First-principles data

With DFT-PBEsol, we obtain for Mn<sub>2</sub>CoSn (space group #216) (+2.4% uniaxial strain along [111], other dimensions held) (remark: doubtful; without LO-TO splitting) a top zone-centre optical mode of 239 1/cm.
With DFT (LDA), we obtain for PtCu2Al (space group P4/mmm) (remark: without LO-TO splitting) a top zone-centre optical mode of 292 1/cm.
With DFT-PBEsol, we obtain for ZrIr<sub>2</sub>Zn (space group #123) (+1.5% biaxial strain in the (110) plane) (remark: without LO-TO splitting) a top zone-centre optical mode of 223 1/cm.
With DFT (r2SCAN), we obtain for Rb<sub>2</sub>CuBi (space group #63) (remark: without LO-TO splitting) a top zone-centre optical mode of 217 1/cm.
Calculations on C3S2 (space group Cmce) (at 0.5 GPa) with HSE06+D3 (remark: without LO-TO splitting) yield a top zone-centre optical mode of 2233 1/cm.
With MACE-MPA-0 (machine-learned potential), we obtain for Na<sub>2</sub>Cu<sub>2</sub>ZrTe<sub>4</sub> (space group #12) (remark: without LO-TO splitting) a top zone-centre optical mode of 156 1/cm.
With hybrid DFT (HSE06), we obtain for NaGdSe2 (space group R-3m) (-2.4% biaxial strain in the (0001) plane, other dimensions held) (remark: without LO-TO splitting) a top zone-centre optical mode of 197 1/cm.
With DFT (r2SCAN), we obtain for RuPdSi (space group #216) (remark: without LO-TO splitting) a top zone-centre optical mode of 366 1/cm.